Calculated properties

β-Si3N4(0001) with 6.0 NH2 and 6.0 NH per nm², etch step (*N)2Si(OH)2 + H3PO4(g) → (*N)Si(OH)2(OPO(OH)2)···*NH (H3PO4 adding across the Si-N back bond; once the site has reacted with 1 H2O; the site also has a dative bond to *NH2), 1.50 nm² cell
functional: rev-vdW-DF2//r²SCAN+rVV10
remark: not checked against measurements; other bonds change too
ΔE (separated reactants → product, best site): -1.91 eV

scission of surface-bound Hf(NH)F2 into surface-bound HfF2 and NH on the Hf/N termination of HfN(100)
functional: rev-vdW-DF2
remark: this method puts whole depositions too far uphill
reaction energy E_rxn, non-interacting separate adsorbates: 1.44 eV

the reaction Rh(cyclo[C(CH2)CHCHCHCH])* → Rh* + cyclo[C(CH2)CHCHCHCH]* on Rh(100)
functional: optB88-vdW//rev-vdW-DF2
remark: this method puts whole depositions too far uphill; an adsorbate's ring lies on the surface, and has nearly left its metal
reaction energy E_rxn, non-interacting separate adsorbates: -0.08 eV

splitting of surface-bound N2H4 into 2 surface-bound NH2 fragments on the (0001) face of ruthenium already carrying 5.9 C2H5 per square nanometer, supercell area of 1.02 nm²
functional: optB88-vdW//rev-vdW-DF2
remark: not checked against measurements
reaction energy E_rxn, non-interacting separate adsorbates: -1.66 eV

otherwise H-terminated diamond(110), reaction BH2* → BH* + H* (decomposition of an adsorbed fragment; the group's H moves to a surface C atom that is bonded to its site) at two bonded surface atoms (C-BH2 and bare C), cell area 1.07 nm²
functional: rev-vdW-DF2//r²SCAN+rVV10
remark: not checked against measurements; other bonds change too; the surface rearranged as it relaxed
reaction energy: 0.20 eV

reaction Zr(CH3)Cp2Cl* + H* → ZrCp2Cl* + CH4* on Al-terminated D023-ZrAl3(110)
functional: rev-vdW-DF2
remark: this method puts whole depositions too far uphill
reaction energy E_rxn, non-interacting separate adsorbates: -0.76 eV

bond scission of adsorbed CH3N(C)CH2CH(CH3)O that gives CH3N(C)CH2C(CH3)O* and H* on nickel (111)
functional: optB88-vdW//rev-vdW-DF2
remark: not checked against measurements
reaction energy E_rxn, non-interacting separate adsorbates: 0.41 eV

adsorbate-free hexagonal La2O3(0001), etch step *OH + *OH → *O + H2O(g) (H2O forming from OH and a neighbouring OH; once the site has reacted with 2 HBr), cell area 1.20 nm²
functional: RPBE//r²SCAN+rVV10
remark: not checked against measurements; the initial surface may have a lower form
energy of reaction to form the isolated products: 1.13 eV